Computed values

At the HSE06 hybrid DFT level, a N–N defect pair (N(O)–N(O)) in hexagonal La2O3 (charge +1, spin 1/2, on the O site with 6 La at a mean 2.73 Å and the O site with 4 La at a mean 2.39 Å, about Cs symmetry, nucleus: N with 1 N at 1.36 Å and 6 La at 2.65 to 2.94 Å, part of the defect and with the most spin) (remark: this charge is never the stable one) shows a ¹⁴N isotropic hyperfine coupling constant of 14.3 MHz, a ¹⁴N anisotropic hyperfine constant b (A∥ = a + 2b) of 22.2 MHz, a CQ(¹⁴N) of -3.22 MHz, a η of 0.33, a spin-up minus spin-down electron count in the atom's Voronoi cell of 0.468 electrons and a local s-channel spin population (PAW-sphere projection) of 0.010 electrons.

At the r2SCAN on r2SCAN+rVV10 geometries level, the reaction Si-CH3 + HBr → Si-Br + CH4 of one molecule with one Si-CH3 bond in methyl-terminated OSG (SiCOH) with Me/Si = 1.0 (Si22C22O33H66 cell) (minimum encountered when sampling such bonds) (remark: barely checked against measurements; the glass is a bond-switching model; probably about 0.2 eV too low, to judge by coupled cluster on molecules) shows a barrier height ΔE‡ relative to the infinitely separated molecule and glass of 1.28 eV.

According to PBEsol on HSE06 geometries, a C–Ca defect pair (C(Al)–Ca(Al)) in alpha-Al2O3 (charge -3, spin 1/2, about C1 symmetry, nucleus: O with 4 Al at 1.85 to 1.99 Å, 2.39 Å from the atom with the most spin) has an isotropic ¹⁷O hyperfine constant A_iso of -19.6 MHz, a uniaxial hyperfine constant b of the oxygen-17 nucleus (A∥ = a + 2b) of -5.27 MHz, an oxygen-17 quadrupole coupling constant (QCC) of 2.41 MHz and a spin-up minus spin-down electron count in the atom's Voronoi cell of 0.033 electrons.

At the HSE06 hybrid DFT level, N on O's site near the interface of amorphous Al2O3 on amorphous InGaZnO4 (0.6 Å into the amorphous InGaZnO4 from interface 2, at a site bonded to 1 Al + 1 Ga + 1 In) (remark: one site in one model) shows a net magnetic moment (spin only) in charge state -1 of 0.00 μB, a nearest-neighbour distance of the N atom (N–Al), q = -1 of 1.785 angstrom and an IAO-based partial atomic charge on N at total charge -1 of -1.05 e.

According to r2SCAN+rVV10, the reaction Ge-H* + AlMe2(OiPr) → Ge-Me* + AlHMe(OiPr) (ligand's swap with surface hydrogen) on Ge(100)-(2×1) with H-Ge-Ge-H surface dimers (in-plane supercell area 1.28 nm²) has a Ge-C bond length of the newly formed bond in the product of 1.97 angstrom.

At the r2SCAN meta-GGA level, GaN (gallium nitride) [F-43m] (under (111)[11-2] shear, all other stress components relaxed) shows a relative change in shear-plane spacing at 42% shear strain of -2.4 %, a relative change in shear-plane spacing at 45.5% shear strain of -2.6 %, a relative change in shear-plane spacing at 49% shear strain of -2.8 % and a relative change in shear-plane spacing at 52.5% shear strain of -3.1 %.

At the DD-r2SCAN level, a Ge–P defect pair (Ge(Si)–P(Si)) in β-Si3N4 (net magnetization 1 μB (q = 0), 0 μB (q = -1), metastable geometry for q = -1) (remark: one charge is never the lowest (negative U)) shows a mass-weighted lattice relaxation ΔQ between the 0 and -1 charge states of 2.98 amu^½ Å and a maximum displacement of any atom between the q = 0 and q = -1 geometries of 0.48 angstrom.

At the HSE06 on r2SCAN geometries level, an O atom (bonded to 2 Ga and 2 Zn; to 1 Ga and 2 Zn without the defect; 2.75 Å from the defect) at interstitial H (charge -1; as H on metal; nearest metals Ga at 1.6 Å, Zn at 2.5 Å, Zn at 3.0 Å, Zn at 3.1 Å and Zn at 3.2 Å) in amorphous Ga-Zn oxide (Ga:Zn = 2:1) (remark: such values missed their lab check; a learned potential made the glass; usually not the lowest form at this charge; the sign means little, as η is near 1) shows a ¹⁷O C_Q of 2.32 MHz.